Computed values

gaseous TaMe4, name: tetramethyltantalum | binary-encounter-Bethe (BEB) theory on Hartree-Fock orbitals with an ωB97M-V threshold (remark: not checked against measurements; Hartree-Fock's electronic state may differ from DFT's; a structure keeps a stray imaginary mode) | peak total electron-impact ionization cross section 17.7 Å² | electron energy at the peak of the ionization cross section 70 eV
the aqueous reaction HCl + [Ga(OH)3(NH2)]⁻ → NH3 + [GaCl(OH)3]⁻, undissociated molecules at 1 mol/L in pure water, no explicit solvent | ωB97M-V/SMD//B3LYP-D4 (remark: checked against only a few measurements) | Gibbs energy of reaction at 25 °C -127.0 kJ/mol | electronic energy of reaction -134.2 kJ/mol
gas-phase electron-impact dissociative ionization WO2(NH2)2 + e⁻ → O⁺ + WO(NH2)2 + 2e⁻ | r²SCAN-D4//ωB97X-D3(BJ) (remark: not checked against measurements) | thermochemical threshold energy at 0 K 21.20 eV
a-In–Ga–Zn–O with cation ratio In:Ga:Zn = 4:2:3, O atom (bonded to 3 In and 1 Zn; 3.77 Å from the defect) at interstitial H (charge -1; as a hydroxyl; nearest metals Zn at 2.7 Å, Ga at 2.7 Å, Zn at 2.7 Å, In at 2.8 Å and In at 3.0 Å) | DFT-r2SCAN (remark: such values missed their lab check; a learned potential made the glass; metals trap two of the electrons, and in HSE06 such forms are almost never as stable as charge +1; includes a lasting rearrangement of the glass) | quadrupole coupling C_Q of ¹⁷O 2.13 MHz | field-gradient asymmetry η 0.42
the reaction Ru(acac)2(CO)2(g) + 9 O2(g) → Ru(s) + 12 CO2(g) + 7 H2(g), acac: acetylacetonate | ωB97M-V with measured sublimation enthalpies (remark: this method missed its lab check) | reaction enthalpy at 298 K -36.69 eV
(0001) face of hexagonal-phase La2O3 after hydroxylation, with OH at an areal density of 10.0 nm⁻², surface O atom (bonded to 3 La, and to Mo of the adsorbate; 0.7 Å below the adsorbate-free surface's top heavy atom) beside the adsorbed product of the step O-H* + MoO2Cl2 → O-MoO2Cl* + HCl, 0.83 nm⁻² coverage | r²SCAN ΔSCF on r²SCAN+rVV10 geometries (remark: its lab check passed, but had no case like this; one of several forms of this termination; the surface is metastable, as it has a lower form; the product may have lower forms; a little less sure, as it converged slowly) | core-level O 1s binding energy (from the vacuum level of the adsorbate-free surface, calibrated to one measured line) 534.07 eV
decomposition of surface-bound RhCl(PF3) to surface-bound Rh(PF3) and chlorine adatom on Rh(211) | r²SCAN+rVV10//rev-vdW-DF2 (remark: this method puts whole depositions too far uphill; the slab's lower magnetic state isn't used) | reaction energy (each species adsorbed separately) -0.18 eV
gas-phase reaction Si(NMe2)3(OEt) → Si(NMe2)3 + OEt | a collision-limit estimate on CCSD(T)//PBE0-D3(BJ) (remark: not checked against measurements) | log10 of an upper bound on the high-pressure rate constant in s⁻¹ (200 °C) -35.6 | log10 of an upper bound on the high-pressure rate constant in s⁻¹ (300 °C) -25.7 | log10 of an upper bound on the high-pressure rate constant in s⁻¹ (400 °C) -18.7
ordered Hf0.5Zr0.5O2 (No. 4), Cr on the Hf site (Cr_Hf), ordered alloy | DD-RSH-CAM (remark: less sure for a partly filled d or f shell; this method missed its lab check) | transition level above valence band (-1/-2) 4.74 eV | transition level below conduction band (-1/-2) 2.00 eV
diamond cubic Si, substitutional B paired with a Cr interstitial (B_Si–Cr_i), charge +1, spin 2, about Cs symmetry, nucleus: Cr with 1 B at 2.23 Å and 9 Si at 2.47 to 2.82 Å, part of the defect and with the most spin | DFT-HSE06 (remark: transition-metal guests' couplings missed their lab check; the orbital term is left out, and may be large) | isotropic ⁵³Cr hyperfine coupling a 17.7 MHz | axial ⁵³Cr hyperfine coupling b (A∥ = a + 2b) 3.96 MHz
Me-amd adsorbed on Sc/Si-terminated ScSi(010) (axes c < a < b), Me-amd: N,N'-dimethylacetamidinate | rev-vdW-DF2 (remark: the program warned about an electronic state) | net Bader charge on the adsorbate -0.76 e | work function change on adsorption (one adsorbate per 1.16 nm²) -0.41 eV | highest harmonic wavenumber of the adsorbate 3075 cm-1
C replacing Si at the (111) twin boundary in NiSi with the MnP structure, 1 solute atom per 1.14 nm² | DFT-r2SCAN (remark: not checked against measurements; the cut leaves faces that lie above the crystal's plain ones) | Rice-Wang change in the work of separation per solute atom (negative if embrittling) (solute at its most stable site on either fracture surface) -0.72 eV | change in the work of separation per area (solute at its most stable site on either fracture surface) -0.10 J/m² | free-surface segregation energy from a substitutional site in bulk NiSi (negative if bound) (solute at its most stable site on either fracture surface) -1.86 eV